First-principles data

Compound	Space group	System	Method	Remark	Result	measured
Th$_2$SbO$_2$	I4/mmm	-	r2SCAN meta-GGA	-	cell volume per atom 21 Å³/atom	-
ZrO2: monoclinic ZrO2 with 1 C and 2 Y added, and 2 Zr removed, structure 1b822a	-	-	PBEsol	-	energy difference ΔE with respect to the starting configuration -0.62 eV	-
solid solution of 2 mol% AlN in GaN, Mg-doped at a level of 10^15.2 cm⁻³, grown under hydrogen (10^0 bar, 950 °C, anion share 1) and thermally annealed at 950 °C	-	-	HSE (33% exact exchange)	hydrogen from H2 or its compound with the anion, whichever gives it the lower chemical potential	E$_A$ − E$_V$ 0.470 eV	-
Pt$_2$Ga$_2$Ge	P6$_3$/mmc	-	r2SCAN meta-GGA	-	formation energy -0.6 eV per atom	-
layer of GaIn$_3$P$_4$ on +2.5%-strained GaAs, starting with the cation plane	-	-	PBE	positive if it keeps its carrier in the second material	valence band edge offset 0.423 eV; offset between the conduction band minima 0.290 eV	-
MgH$_2$F$_4$	Pmn2$_1$	(010) facet	r2SCAN+rVV10	-	VBM depth below vacuum 10.6 eV	-
Ra$_5$Nb$_2$O$_{10}$	C2	-	r2SCAN meta-GGA	-	cell volume per atom 18 Å³/atom	-
RbInW2O8	P-3m1	-	r2SCAN meta-GGA	-	static permittivity ε$_s$ in the screened Coulomb potential of a point charge 5.6	-
KNaBi2O6	R3	-	r2SCAN meta-GGA	-	net spin moment 0.0 μB per atom	-
Si: the Si(001) surface with 2 B, 1 Si and 3 H added, structure 41ec40	-	-	PBEsol	-	energy difference ΔE with respect to the starting configuration 0.73 eV	-
LaCuSi	P6$_3$/mmc	(10$\bar{1}$2) facet	r2SCAN meta-GGA	-	E$_{vac}$ − E$_F$ 3.3 eV	-
hexagonal Rb₂ThH₆	P6̄2m	-	r2SCAN meta-GGA	-	formation energy -0.4 eV per atom	-
Lu3SbSe6	C2/c	(010) surface	r2SCAN+rVV10	-	specific surface energy 0.3 J/m²	-
RbNaThF$_6$	P$\bar{3}$	-	r2SCAN meta-GGA	-	net spin moment 0.0 μB per atom	-
Cs$_2$LiScBr$_6$	Fm$\bar{3}$m	-	r2SCAN+rVV10	-	formation energy -2.0 eV per atom	-
Ce$_4$H(NH$_2$)$_3$N$_4$	Pm	(001) facet	r2SCAN+rVV10	-	specific surface energy 0.3 J/m²	-
RbBiRh$_2$O$_6$	R$\bar{3}$	-	DD-r2SCANH with spin-orbit coupling	-	calculated energy band gap 2.1 eV	-
MgSO$_4$	R$\bar{3}$c	(10$\bar{1}$4) facet	r2SCAN meta-GGA	-	specific surface energy 0.4 J/m²	-
CoGaGe	P4/nmm	-	r2SCAN meta-GGA	the magnetic order is undecided	net spin moment 0.0 μB per atom	-
Pb$_2$Al$_2$O$_5$	C2	-	HSE06 hybrid DFT	-	calculated min. direct gap 3.36 eV; density 6.05 g/cm³; decomposition energy (negative if stable) 122 meV/atom	Pb2Al2O5 (cubic): density 6.65 g/cm³
PrFe$_2$Si$_2$	I4/mmm	-	r2SCAN meta-GGA	-	formation energy -0.5 eV per atom	-
cubic Na$_2$WO$_4$	-	ion: Na, by: vacancy, directions: 1	r2SCAN (on a learned potential's structures, which DFT didn't relax again where its forces were small, with any size correction from that potential's own relaxations)	-	Na vacancy migration barrier 0.56 eV	-
CrIr$_3$	Pm$\bar{3}$m	treated as non-magnetic	DFT (PBE)	-	cell volume per atom 14 Å³/atom	-
La3Sn	I4/mmm	(100) surface	DFT (PBE)	-	E$_{vac}$ − E$_F$ 3.0 eV	-